Compound & System & Theory & Remark & Binding energy of F relative to interstitial F at 6.3 Å into the amorphous InGaZnO$_4$, positive for bound, E$_F$ at the a-InGaZnO$_4$ CBM [eV] \\
\hline
an O vacancy with added F near the interface of amorphous Al2O3 on amorphous InGaZnO4 & 6.6 Å into the amorphous InGaZnO4 from interface 2 & r²SCAN & one site in one model; a lower structure may be missing; includes a wider rearrangement of the stack; not checked against measurements & 1.31 \\